{"formula": "Ta4MoRuC2N4", "sg": "Cm", "xc": "LAK", "remark": "doubtful: it includes the strain energy of another functional's geometry", "energy relative to the composition-weighted average of Ta₂MoCN₂ and Ta₂RuCN₂ in their Pm forms [meV atom⁻¹]": 15.68}